Ir thermal ALD on Ir(111) with Ir(C$_2$H$_4$)$_2$(acac) as precursor and (CH$_3$)$_3$CNH$_2$ as co-reactant, doses: 10 Pa for 2 s then 100 Pa for 10 s, with 5 s purges, acac: acetylacetonate | a mean-field microkinetic model on optB88-vdW//rev-vdW-DF2 (worse than guessing on published processes) (remark: this model missed its lab check; the model has no sink for the precursor's carbon, so any that stays limits growth; no growth of Ir, with solid C favoured; that may be false, as this functional puts deposition too far uphill) | net Ir gain per ALD cycle at a substrate temperature of 200 °C 0.00 atoms/nm² | net Ir gain per ALD cycle at a substrate temperature of 300 °C 0.00 atoms/nm²